Calculated properties

Compound	Space group	System	Functional	Result
CdFeBr4	C2/m, No. 12	-	LDA	magnetization M 0.67 μ_B/atom
InGaPSb	R3m, No. 160	(11-20) surface, slab thickness = 4.2 Å	PBEsol	ionization potential 5.22 eV